Task: estimate the DD-RSH-CAM result for an Al-on-Ge substitution (AlGe) in rutile GeO2 (P4_2/mnm) (remark: further charges may be stable).
Answer: transition level above valence band (+1/0) 1.29 eV and transition level below conduction band (+1/0) 3.91 eV

Task: estimate the r²SCAN with HSE06 band edges result for a Cl-on-O substitution (ClO) in potassium thallium oxide (KTlO2) (R-3m) (remark: further charges may be stable).
Answer: transition level above valence band (+1/0) 2.05 eV

Task: estimate the r²SCAN+rVV10 with HSE06 band edges result for a S-on-O substitution (SO) in C12H10Dy2O16 (P-1) (Wyckoff site 2i, x = 0.19, y = 0.44, z = 0.43) (remark: 4f levels left out).
Answer: transition level above valence band (+2/+1) 0.21 eV and transition level below conduction band (0/-1) 0.54 eV

Task: estimate the DD-RSH-CAM result for a N-on-Ge substitution (NGe) in ordered Ge0.3125Si0.6875 (Cm) (position 2a, x/a = 0.53, y/b = 0, z/c = 0.61).
Answer: transition level above valence band (0/-1) 0.63 eV and transition level below conduction band (0/-1) 0.35 eV